PBEsol+D3 gives a two-dimensional structure of ordered InSe<sub>0.5</sub>S<sub>0.5</sub> [P-3m1] (2 layers) a hole mass (harmonic mean over directions) of 1.836 m_e.